With r2SCAN+rVV10 on r2SCAN geometries, we obtain for the recoil ejection of HfCl(OH2) from the surface of amorphous HfO2 with 6.7 OH per nm², then modified (added HCl: 3.3 per nm²) (kick along the outward normal to the group fragment of 1 Hf, 1 Cl, 1 O and 2 H as a whole, which has 5 Hf-O bonds to the surface and whose Hf lies 2.37 Å below the highest atom, 1.19 nm² cell at 0 K) (remark: not checked against measurements; a learned potential made the glass) a frozen-atom removal energy (to take neutral fragment of 1 Hf, 1 Cl, 1 O and 2 H far away with every atom frozen) of 20.47 eV.
With PBEsol on r2SCAN geometries, we obtain for the recoil ejection of H from the surface of Si(110) with H beyond one per top Si atom, the excess being 9.6 per nm² (momentum imparted along the outward normal to the topmost atom, H, held to the surface by 1 H-Si bond, 1.25 nm² surface cell at 0 K) (remark: the same calculation in r2SCAN missed its lab check on differences between elements' cohesive energies) a frozen-atom removal energy (to take neutral H far away with every atom frozen) of 3.77 eV.